[r2SCAN meta-GGA] N_O-F complex near the a-Al2O3/a-InGaZnO4 interface, 6.5 Å into the a-InGaZnO4 from interface 1 (remark: one site in one model; the glass itself may hold the carrier; includes a wider rearrangement of the stack; an unsure charge correction; its depth differs with its charge; the same calculation in HSE06 missed its lab check): +6/+4 CTL referenced to the VBM of amorphous InGaZnO4 = 0.61 eV, +4/+2 CTL referenced to the VBM of amorphous InGaZnO4 = 0.99 eV
[TASK] single oxygen vacancy flanked by 2 N that substitute for 2 O, near the interface of amorphous SiO2 on amorphous InGaZnO4, 2.2 Å into the a-InGaZnO4 from interface 1 (remark: one site in one model; the glass itself may hold the carrier; the same calculation in HSE06 missed its lab check): +2/+1 CTL referenced to the VBM of amorphous InGaZnO4 = 0.33 eV, +1/0 CTL referenced to the VBM of amorphous InGaZnO4 = 0.86 eV